With r²SCAN, we obtain for samarium silver silicide (SmAg2Si2) (space group I4/mmm) a Sm 5d PDOS per atom integrated over occupied states of 2.3, a centroid of the occupied Sm 5d PDOS (E_F = 0) of -2.73 eV, an Ag 4d PDOS per atom integrated over occupied states of 9.7, a centroid of the occupied Ag 4d PDOS (E_F = 0) of -5.75 eV, a Si 3p PDOS per atom integrated over occupied states of 3.2 and a centroid of the occupied Si 3p PDOS (E_F = 0) of -3.52 eV. With r²SCAN, we obtain for Ti2Fe2Ni2GaAl (space group P-4m2) a Ti 3d PDOS per atom integrated over occupied states of 2.9, a centroid of the occupied Ti 3d PDOS (E_F = 0) of -2.26 eV, a Fe 3d PDOS per atom integrated over occupied states of 7.0, a centroid of the occupied Fe 3d PDOS (E_F = 0) of -1.67 eV, a Ni 3d PDOS per atom integrated over occupied states of 8.8 and a centroid of the occupied Ni 3d PDOS (E_F = 0) of -2.55 eV. With r²SCAN, we obtain for intermetallic Ti8ZnBi2 (space group C2/m) a Ti 3d PDOS per atom integrated over occupied states of 3.0, a centroid of the occupied Ti 3d PDOS (E_F = 0) of -1.18 eV, a Zn 3d PDOS per atom integrated over occupied states of 9.9, a centroid of the occupied Zn 3d PDOS (E_F = 0) of -6.85 eV, a Bi 6s PDOS per atom integrated over occupied states of 1.7 and a centroid of the occupied Bi 6s PDOS (E_F = 0) of -11.74 eV. Calculations on intermetallic Sr2MgCu4Sn3 (space group P-4m2) with r²SCAN yield a Cu 3d PDOS per atom integrated over occupied states of 9.8, a centroid of the occupied Cu 3d PDOS (E_F = 0) of -3.14 eV, a Sn 5s PDOS per atom integrated over occupied states of 1.6, a centroid of the occupied Sn 5s PDOS (E_F = 0) of -7.50 eV, a Sn 5p PDOS per atom integrated over occupied states of 3.7 and a centroid of the occupied Sn 5p PDOS (E_F = 0) of -2.47 eV. Calculations on rubidium copper gold iodide (Rb2CuAuI6) (space group C2/m) with r²SCAN+rVV10 yield a Rb 4p PDOS per atom integrated over occupied states of 6.0, a DOS-weighted average of E − E_VBM over occupied Rb 4p states of -10.43 eV, a Cu 3d PDOS per atom integrated over occupied states of 9.8, a DOS-weighted average of E − E_VBM over occupied Cu 3d states of -1.49 eV, an Au 5d PDOS per atom integrated over occupied states of 9.4 and a DOS-weighted average of E − E_VBM over occupied Au 5d states of -4.07 eV. Calculations on C30H24Cl2CuN4O2 (space group P-1) with r²SCAN+rVV10 yield a N 2p PDOS per atom integrated over occupied states of 3.3, a DOS-weighted average of E − E_VBM over occupied N 2p states of -5.91 eV, a H 1s PDOS per atom integrated over occupied states of 0.7, a DOS-weighted average of E − E_VBM over occupied H 1s states of -6.07 eV, a Cu 3d PDOS per atom integrated over occupied states of 9.3 and a DOS-weighted average of E − E_VBM over occupied Cu 3d states of -2.25 eV. With r²SCAN+rVV10, we obtain for cesium calcium thorium sulfide (Cs2CaThS4) (space group P2/m) a Cs 5p PDOS per atom integrated over occupied states of 6.0, a DOS-weighted average of E − E_VBM over occupied Cs 5p states of -7.89 eV, a Th 6d PDOS per atom integrated over occupied states of 2.2, a Th 5f PDOS per atom integrated over occupied states of 0.6, a DOS-weighted average of E − E_VBM over occupied Th 5f states of -0.89 eV and a S 3p PDOS per atom integrated over occupied states of 5.0. With r²SCAN, we obtain for lanthanum americium zirconium oxide (La3AmZr4O14) (space group R-3m) an Am 5f PDOS per atom integrated over occupied states of 6.2, a DOS-weighted average of E − E_VBM over occupied Am 5f states of -0.64 eV, a Zr 4d PDOS per atom integrated over occupied states of 1.7, a DOS-weighted average of E − E_VBM over occupied Zr 4d states of -4.56 eV, an O 2p PDOS per atom integrated over occupied states of 4.9 and a DOS-weighted average of E − E_VBM over occupied O 2p states of -3.56 eV. With r²SCAN, we obtain for intermetallic ZrTi2Fe3 (space group P4/mmm) a Zr 4d PDOS per atom integrated over occupied states of 3.2, a centroid of the occupied Zr 4d PDOS (E_F = 0) of -2.19 eV, a Ti 3d PDOS per atom integrated over occupied states of 2.9, a centroid of the occupied Ti 3d PDOS (E_F = 0) of -1.82 eV, a Fe 3d PDOS per atom integrated over occupied states of 6.9 and a centroid of the occupied Fe 3d PDOS (E_F = 0) of -2.01 eV. Calculations on cerium cadmium manganese oxide (CeCd2MnO6) (space group P21/c) with r²SCAN+U yield a Mn 3d PDOS per atom integrated over occupied states of 4.7, a DOS-weighted average of E − E_VBM over occupied Mn 3d states of -3.67 eV, an O 2p PDOS per atom integrated over occupied states of 4.9 and a DOS-weighted average of E − E_VBM over occupied O 2p states of -2.10 eV. With r²SCAN, we obtain for intermetallic PaCoAu (space group Cmcm) an Au 5d PDOS per atom integrated over occupied states of 9.6 and a centroid of the occupied Au 5d PDOS (E_F = 0) of -4.70 eV. With r²SCAN, we obtain for yttrium chromium gold carbide (Y2CrAuC) (space group P4/mmm) an Y 4d PDOS per atom integrated over occupied states of 2.0, a centroid of the occupied Y 4d PDOS (E_F = 0) of -2.40 eV, a Cr 3d PDOS per atom integrated over occupied states of 4.9, a centroid of the occupied Cr 3d PDOS (E_F = 0) of -2.12 eV, an Au 5d PDOS per atom integrated over occupied states of 9.6 and a centroid of the occupied Au 5d PDOS (E_F = 0) of -4.64 eV. With r²SCAN, we obtain for cadmium manganese chromium sulfide (CdMnCrS4) (space group Imma) a Cd 4d PDOS per atom integrated over occupied states of 10, a centroid of the occupied Cd 4d PDOS (E_F = 0) of -8.74 eV, a Mn 3d PDOS per atom integrated over occupied states of 5.2, a centroid of the occupied Mn 3d PDOS (E_F = 0) of -3.61 eV, a Cr 3d PDOS per atom integrated over occupied states of 4.6 and a centroid of the occupied Cr 3d PDOS (E_F = 0) of -2.69 eV. With r²SCAN+rVV10, we obtain for cesium lutetium iron sulfide (CsLuFeS3) (space group Cmcm) a Cs 5p PDOS per atom integrated over occupied states of 6.0, a DOS-weighted average of E − E_VBM over occupied Cs 5p states of -9.05 eV, a Lu 5d PDOS per atom integrated over occupied states of 2.0, a Lu 4f PDOS per atom integrated over occupied states of 14, a DOS-weighted average of E − E_VBM over occupied Lu 4f states of -4.97 eV and a Fe 3d PDOS per atom integrated over occupied states of 6.4. Calculations on barium gold antimonide (BaAu2Sb2) (space group P4/nmm) with r²SCAN+rVV10 yield a Sb 5p PDOS per atom integrated over occupied states of 3.9 and a centroid of the occupied Sb 5p PDOS (E_F = 0) of -3.31 eV. Calculations on Na2MgPo2 (space group Ibam) with r²SCAN+rVV10 yield a Po 6p PDOS per atom integrated over occupied states of 5.2 and a DOS-weighted average of E − E_VBM over occupied Po 6p states of -1.30 eV. With r²SCAN, we obtain for VMoPt2 (space group Cmmm) a V 3d PDOS per atom integrated over occupied states of 3.8, a centroid of the occupied V 3d PDOS (E_F = 0) of -1.83 eV, a Mo 4d PDOS per atom integrated over occupied states of 5.3, a centroid of the occupied Mo 4d PDOS (E_F = 0) of -2.83 eV, a Pt 5d PDOS per atom integrated over occupied states of 8.8 and a centroid of the occupied Pt 5d PDOS (E_F = 0) of -4.35 eV. With r²SCAN+rVV10, we obtain for C26H22CuN4O10 (space group P-1) a N 2p PDOS per atom integrated over occupied states of 2.6, a DOS-weighted average of E − E_VBM over occupied N 2p states of -6.57 eV, a H 1s PDOS per atom integrated over occupied states of 0.6, a DOS-weighted average of E − E_VBM over occupied H 1s states of -6.46 eV, a Cu 3d PDOS per atom integrated over occupied states of 9.3 and a DOS-weighted average of E − E_VBM over occupied Cu 3d states of -2.09 eV. Calculations on Au7Sb (space group C2/m) with r²SCAN yield an Au 5d PDOS per atom integrated over occupied states of 9.8, a centroid of the occupied Au 5d PDOS (E_F = 0) of -4.35 eV, a Sb 5s PDOS per atom integrated over occupied states of 1.9, a centroid of the occupied Sb 5s PDOS (E_F = 0) of -9.31 eV, a Sb 5p PDOS per atom integrated over occupied states of 3.4 and a centroid of the occupied Sb 5p PDOS (E_F = 0) of -4.26 eV. Calculations on C20H18 (space group P-1) with r²SCAN+rVV10 yield a C 2p PDOS per atom integrated over occupied states of 3.1, a DOS-weighted average of E − E_VBM over occupied C 2p states of -4.98 eV, a H 1s PDOS per atom integrated over occupied states of 0.7 and a DOS-weighted average of E − E_VBM over occupied H 1s states of -5.81 eV. With r²SCAN, we obtain for intermetallic Zr2Ni6Zn (space group P-3m1) a Zr 4d PDOS per atom integrated over occupied states of 3.2, a centroid of the occupied Zr 4d PDOS (E_F = 0) of -2.68 eV, a Ni 3d PDOS per atom integrated over occupied states of 8.9, a centroid of the occupied Ni 3d PDOS (E_F = 0) of -2.05 eV, a Zn 3d PDOS per atom integrated over occupied states of 9.9 and a centroid of the occupied Zn 3d PDOS (E_F = 0) of -7.40 eV. Calculations on thallium actinium selenide (TlAcSe2) (space group R-3m) with r²SCAN+rVV10 yield a Se 4p PDOS per atom integrated over occupied states of 4.6 and a DOS-weighted average of E − E_VBM over occupied Se 4p states of -1.89 eV. Calculations on Ni5IrTe12 (space group C2/m) with r²SCAN+rVV10 yield a Te 5p PDOS per atom integrated over occupied states of 4.2 and a centroid of the occupied Te 5p PDOS (E_F = 0) of -3.54 eV. Calculations on C16H20N2O6 (space group P-1) with r²SCAN+rVV10 yield a N 2p PDOS per atom integrated over occupied states of 2.6 and a DOS-weighted average of E − E_VBM over occupied N 2p states of -7.00 eV.